Computed values

With r²SCAN+rVV10, we obtain for one triplet O2 molecule in GeSe2 (amorphous) (at the bottleneck in one periodic cell, closest contact 2.94 Å between O of the gas and Se of the glass, opening centred 2.06 Å from the nearest atom of the undisturbed structure) (remark: a learned potential made the glass; the search can miss sites where the gas takes an electron or reacts) a hop length d over the migration barrier of 6.3 Å, a maximum net displacement of a glass atom in the jump over the barrier of 0.9 Å, a diffusion barrier of that individual hop from its less stable site, with coarser settings of 0.11 eV and a diffusion barrier of that individual hop from its more stable site, with coarser settings of 0.68 eV.